At the r2SCAN+rVV10 level, the reaction Al-O + H2 → Al-H + H-O of one molecule with one Al-O bond in non-crystalline Al2O3 (single representative site, originally r(Al–O) = 1.83 Å, 5 O on the target Al, 3 Al on the leaving O, angles to the bond 98°/107°, molecule alongside prior to reaction) (remark: a learned potential made the glass) shows an Al–O distance for the scissile bond (attacked to departing atom) of 1.86 Å, an Al···H separation of the attacked centre and the guest molecule's attacking atom of 2.44 Å, a distance between the molecule's attacking and transferred hydrogen atoms of 0.75 Å and an O···H distance (leaving atom to transferred atom) of 1.88 Å.